| Formula | System | Method | Remark | net areal density of Ir atoms added per cycle at 400 °C [atoms/nm²] |
|---|---|---|---|---|
| (EtCp)Ir(CO)₂-based thermal ALD growth of Ir on the Ir(111) substrate with O2 and then NH3 as reactants | doses: 10 Pa for 2 s then 100 Pa for 10 s then 100 Pa for 10 s, with 5 s purges | a mean-field microkinetic model on optB88-vdW//rev-vdW-DF2 (worse than guessing on published processes) | this model missed its lab check; the precursor already loosens a ligand as it lands; the model has no sink for the precursor's carbon, so any that stays limits growth; unlimited, CVD-like growth from an endless supply of gas, with solid C favoured; the outcome rests on a by-product's vapour pressure, which is very unsure | 300 |